## InGa2Se4 (space group P-42m)
r2SCAN+rVV10 results
V/N: 27.2 Å3/atom